Calculated properties

1. Ag2 Cu1 F7 Fe1 (C2/c), (001) facet, top layer a half layer of F, then F and F, from the bulk band edges: r²SCAN+U ionization potential (IP) 6.85 eV